DFT results

c-BN, vacant N site adjacent to Mg replacing B, charge -1, spin 1/2, about Cs symmetry, nucleus: N with 4 B at 1.55 to 1.57 Å, 3.85 Å from the atom with the most spin, mean of 2 alike by HSE06 -> ¹⁴N Fermi contact hyperfine constant 2.95 MHz, dipolar hyperfine coupling T of ¹⁴N (A∥ = A_iso + 2T) 0.36 MHz, ¹⁴N nuclear quadrupole coupling constant -0.12 MHz, asymmetry of the EFG tensor 0.39, spin density integrated over the atom's Voronoi cell 0.006 electrons, site-projected net spin of s character (PAW sphere) 0.001 electrons
AlN, Ga replacing Al adjacent to C replacing N, charge +1, spin 1, about C1 symmetry, nucleus: N with 3 Al at 1.89 to 1.90 Å and 1 Ga at 1.94 Å, 3.11 Å from the atom with the most spin by DD-PBE0 on HSE06 geometries -> ¹⁴N Fermi contact hyperfine constant 2.00 MHz, dipolar hyperfine coupling T of ¹⁴N (A∥ = A_iso + 2T) 2.20 MHz, ¹⁴N nuclear quadrupole coupling constant 1.42 MHz, spin density integrated over the atom's Voronoi cell 0.077 electrons